Calculated properties

EuIO6Zn (P312, #149) by r²SCAN -> magnetization M 0.7 μB/atom
C30H34N8O8 (P-1, #2) by r²SCAN+rVV10 -> hole effective mass along a direction 2° from [111] 8.2 m_0, m_h* (20° from b) 47 m_0